Q: What does r²SCAN+rVV10 give for a Ti atom (in Br4Ti; bonded to 4 Br, and to 4 Mo of the surface) of reacted TiBr4 (split into Br2Ti (on Mo) and 2 × Br (on Mo)) on bare Mo(110) (coverage 0.89 per nm²) (remark: other products may be lower)?
A: The shortest Ti–Br bond length is 2.50 angstrom, the length of the longest titanium–bromine bond is 3.19 angstrom, the shortest Ti–Mo bond length to the surface is 2.61 angstrom, the largest Ti(adsorbate)–Mo(surface) bond distance is 2.98 angstrom and the height relative to the topmost heavy atom of the surface before adsorption is 2.1 angstrom.